Simulation summary

CuAuSb [P4/nmm] by DFT-LDA → ω$_{max}$(Γ) of the simulation cell 184.1 cm^-1
orthorhombic CuBrCl [#44] by DFT-LDA (remark: doubtful) → ω$_{max}$(Γ) of the simulation cell 318.1 cm^-1
Pd by SevenNet-l3i5 (machine-learned potential) → ω$_{max}$(Γ) of the simulation cell 190.8 cm^-1
tetragonal EuBi$_{3}$ [#123] by GGA-PBEsol → ω$_{max}$(Γ) of the simulation cell 99.64 cm^-1, maximum atom-resolved spin moment 6.799 μ_B
orthorhombic SnWO$_{5}$ [#31] by SevenNet-l3i5 (machine-learned potential) → ω$_{max}$(Γ) of the simulation cell 918.4 cm^-1
tetragonal ZrTaF$_{6}$ [#139] by GGA-PBEsol → ω$_{max}$(Γ) of the simulation cell 534.1 cm^-1
MgO by SevenNet-l3i5 (machine-learned potential) → ω$_{max}$(Γ) of the simulation cell 538.3 cm^-1
Ag2CdSiSe4 [Ama2] by MACE-MPA-0 (machine-learned potential) → ω$_{max}$(Γ) of the simulation cell 392.2 cm^-1, energy difference ΔE with respect to the I-4 ordered configuration 5.909 meV atom⁻¹
tetragonal VN [#139], lattice fixed to that of CrN by PET-OMat-S (machine-learned potential) → ω$_{max}$(Γ) of the simulation cell 534.0 cm^-1
tetragonal Tl$_{2}$FeGeTe$_{4}$ [#121] by PET-OMat-S (machine-learned potential) → ω$_{max}$(Γ) of the simulation cell 237.6 cm^-1
Pb2GeSe3 [P3m1], P3m1 order with 33% unlike pairs by PET-MAD-S 1.6 (machine-learned potential) → ω$_{max}$(Γ) of the simulation cell 186.3 cm^-1
MnZnS2 [Cm], +1% biaxial strain in the (001) plane, other dimensions held by GGA-PBE → ω$_{max}$(Γ) of the simulation cell 306.7 cm^-1, maximum atom-resolved spin moment 3.934 μ_B, strain energy per atom 1.784 meV atom⁻¹, ⟨σ$_{∥}$⟩ (tension positive) 1.360 GPa